compound, space group, system, theory, remark, result
SrO3, Aea2, p-type carriers, HSE06 + spin-orbit coupling, -, thermoelectric power at 600 K and a carrier density of 1e+18 cm⁻³ 682 uV/K; thermoelectric power at 600 K and a carrier density of 1e+19 cm⁻³ 484 uV/K; thermoelectric power at 600 K and a carrier density of 1e+20 cm⁻³ 289 uV/K; thermoelectric power at 600 K and a carrier density of 1e+21 cm⁻³ 120 uV/K
La3Ni2B2N3, I4/mmm, -, r2SCAN, -, median phonon energy weighted by contribution to the resistivity at 77 K 18 meV
NASICON-type lithium indium phosphate, R-3, p-type carriers, r2SCAN + spin-orbit coupling, "The holes are so heavy that they may hop rather than move in bands, which the calculation assumes", thermoelectric power at room temperature and a carrier density of 1e+18 cm⁻³ 748 uV/K; thermoelectric power at room temperature and a carrier density of 1e+19 cm⁻³ 550 uV/K; thermoelectric power at room temperature and a carrier density of 1e+20 cm⁻³ 352 uV/K; thermoelectric power at room temperature and a carrier density of 1e+21 cm⁻³ 154 uV/K
Zn5TeSe4, R3m, electrons, r2SCAN + spin-orbit coupling, "The undoped crystal's own electrons and holes change the coefficient by 10 μV/K or more up to 10¹⁸ per cm³ at 900 K, and the second set's often at heavier doping and lower temperature too. Those values hang on the gap, and on giving electrons and holes the same relaxation time. r2SCAN usually makes a gap too narrow. HSE06 gives these bands a gap of 1.17 eV", thermoelectric power at 900 K and a carrier density of 1e+18 cm⁻³ -364 uV/K; thermoelectric power at 900 K and a carrier density of 1e+19 cm⁻³ -192 uV/K; thermoelectric power at 900 K and a carrier density of 1e+20 cm⁻³ -66 uV/K
SmTiO3Cl, C2/m, n-type carriers, HSE06, "The electrons are so heavy that they may hop rather than move in bands, which the calculation assumes", thermoelectric power at 900 K and a carrier density of 1e+18 cm⁻³ -806 uV/K; thermoelectric power at 900 K and a carrier density of 1e+19 cm⁻³ -608 uV/K; thermoelectric power at 900 K and a carrier density of 1e+20 cm⁻³ -410 uV/K; thermoelectric power at 900 K and a carrier density of 1e+21 cm⁻³ -208 uV/K
Ag2SnTe3, Cmc21, -, HSE06 + spin-orbit coupling, -, "Seebeck coefficient Sa of the undoped material at room temperature -575 uV/K; Seebeck coefficient Sa of the undoped material at 600 K -302 uV/K; Seebeck coefficient Sa of the undoped material at 900 K -204 uV/K; Sb (undoped, 300 K) -389 uV/K; Sb (undoped, 600 K) -192 uV/K; Sb (undoped, 900 K) -74 uV/K"
Ag7AlF12, P-1, -, r2SCAN and HSE06, -, low-frequency dielectric constant 12.9
BiRuO4, P21/c, -, r2SCAN and PBEsol+U, -, frequency of the highest polar LO mode 711 1/cm